Calculated properties

Compound; Space group; Case; Theory; Result; lab value
tetragonal RuCd2Sb; P4_2/mnm, #136; -; r2SCAN meta-GGA; bulk modulus B0 90 GPa; -
tetragonal SrPbSe2; I4_1/amd, #141; -; r2SCAN+rVV10; formation energy with respect to competing phases 7 meV atom⁻¹; -
cubic Li3Bi; Fm-3m, #225; -; HSE06 hybrid DFT; calculated E_gap 0.81 eV; band gap 0.7 eV (thermal gap)
tetragonal Ba9O8; I4/mmm, #139; -; r2SCAN+rVV10; calculated E_gap 0.00 eV; -
LiC8; P6/mmm; -; r2SCAN meta-GGA; "shear modulus of elasticity 120 GPa; modulus of elasticity in tension 286 GPa"; -
tetragonal MgCuAs; I-4c2, #120; temperature: 600, bands: hse06, doping: 21; Boltzmann transport at a constant relaxation time (r2SCAN's bands fitted to HSE06's, with spin-orbit coupling); "CRTA Seebeck coefficient α at a p-type doping level of 10²¹ cm⁻³ and 600 K 94 μV K⁻¹; conductivity effective mass m*c at 600 K for a hole concentration of 10²¹ cm⁻³ 0.51 m0; hole complexity factor at 600 K and p = 10²¹ cm⁻³ 5.9; p-type PF_max (600 K, τ = 10 fs) 57.7 μW/(cm K²); maximum p-type power factor along the best axis at 600 K (τ = 10 fs) 60.8 μW/(cm K²); p-type power factor anisotropy at 600 K (best-axis peak over worst-axis value at the same doping) 1.1"; -
rhombohedral Pd3Te4; R-3m, #166; -; r2SCAN+rVV10; calculated E_gap 0.00 eV; Pd1.5Te2 (alloy): band gap 0 eV (a metal, no gap)
tetragonal CaIn4Pb4; I4/mmm, #139; -; r2SCAN meta-GGA; mean atomic volume 29.0 Å3/atom; -
hexagonal RuWN2; P6_3/mmc, #194; without spin polarization; r2SCAN+rVV10; mean atomic volume 9.9 Å3/atom; -
rhombohedral Ge2SiAs; R-3m, #166; -; r2SCAN+D4; "shear modulus of elasticity 33 GPa; modulus of elasticity in tension 79 GPa"; -
trigonal ZnSi6C6; P-3m1, #164; without spin polarization; HSE06 hybrid DFT; enthalpy of formation -0.11 eV per atom; -
monoclinic MgHf2N3; C2/m, #12; -; GGA-PBEsol; room-temperature resistivity 20.8 uOhm cm; -